Calculated properties

| formula | space group | theory | Hill-averaged shear modulus GH [GPa] | E_VRH [GPa] | elastic constant C11 [GPa] | elastic constant C12 [GPa] | elastic constant C13 [GPa] | elastic constant C33 [GPa] |
|---|---|---|---|---|---|---|---|---|
| Zn₃SSeTe | P3m1 | PET-OMat-S (machine-learned potential) | 25.77 | 66.51 | 88.14 | 37.68 | 30.19 | 103.9 |